Crystal  Symmetry  Functional  Result
RuPd  P4/mmm  PBE  min. optical phonon freq. at Γ (imag. as negative) 154.6 cm-1
TiZr2VN4  P4mm  PBE  calculated E<sub>gap</sub> 0.00 eV